Simulation summary

r2SCAN+D4 predicts that ordered Ga0.5Al0.5SiSe (10-15) [P-3m1, trigonal] has a surface energy of 0.96 J/m2.
r2SCAN+rVV10 predicts that the (103) surface of ThPa2Te2 [I4/mmm] has a surface energy of 0.84 J/m2.
r2SCAN+rVV10 gives intermetallic Pd2Pt (110) [Immm, orthorhombic] a surface energy of 1.98 J/m2.
r2SCAN predicts that the (101) surface of Al2CO [I-42d] has a surface energy of 2.22 J/m2.
r2SCAN+rVV10 predicts that SbAsTe2Se (0001) [R3m, rhombohedral] has a surface energy of 0.17 J/m2.
r2SCAN predicts that Y2Te3S2 (110) [Cmcm, orthorhombic] has a surface energy of 0.12 J/m2.
r2SCAN+U predicts that the (111) surface plane of yttrium nickel oxide (Y2Ni2O7) [Fd-3m, cubic] (without spin polarization) (remark: may be polar) has a surface energy of 1.43 J/m2.
PBEsol predicts that intermetallic LiSc2Zn4Al (112) [P4/mmm, tetragonal] has a surface energy of 1.31 J/m2.
r2SCAN predicts that the (0001) surface plane of magnesium aluminum titanium nitride (MgAl4Ti5N10) [P3m1, trigonal] has a surface energy of 1.89 J/m2.
r2SCAN+rVV10 gives the (01-16) surface plane of strontium calcium yttrium oxide (Sr6Ca2YO9) [P-3m1, trigonal] a surface energy of 0.70 J/m2.
r2SCAN predicts that Cr3SiB4 (001) [Pmmm, orthorhombic] has a surface energy of 1.84 J/m2.
r2SCAN predicts that the (010) surface plane of titanium tin oxide (Ti2Sn3O10) [Cmm2, orthorhombic] has a surface energy of 0.94 J/m2.
r2SCAN predicts that the (20-23) surface plane of manganese iron germanide (MnFe6Ge2) [P-3m1, trigonal] has a surface energy of 1.95 J/m2.
r2SCAN gives the (111) surface plane of platinum bismuth sulfide (Pt2BiS) [P4/nmm, tetragonal] a surface energy of 0.03 J/m2.
r2SCAN gives Ga4Al5BiSb6As2 (100) [P1, triclinic] a surface energy of 0.58 J/m2.
r2SCAN gives Li2MoSiN4 (112) [I-4, tetragonal] a surface energy of 1.53 J/m2.
r2SCAN predicts that the (10-2) surface of BeCo2N2 [Pm] (remark: may be polar) has a surface energy of 1.19 J/m2.
r2SCAN predicts that the (210) surface of Ta13Nb2 [P42/mnm] has a surface energy of 2.79 J/m2.
r2SCAN+rVV10 predicts that the (110) surface of MgAl2SiAs4 [I-4] has a surface energy of 1.05 J/m2.
r2SCAN+rVV10 predicts that the (001) surface plane of titanium tungsten oxide (TiWO4) [Cmcm, orthorhombic] has a surface energy of 1.46 J/m2.
r2SCAN+rVV10 gives epsilon-GaSe (11-24) a surface energy of 0.79 J/m2.
PBEsol gives intermetallic Pt3Ga2 (0001) [R-3, rhombohedral] a surface energy of 1.07 J/m2.
r2SCAN predicts that TaMoCN (001) [Pmm2, orthorhombic] has a surface energy of 2.50 J/m2.
PBEsol predicts that the (100) surface plane of beryllium gallium oxide (Be2Ga2O5) [Ima2, orthorhombic] has a surface energy of 1.07 J/m2.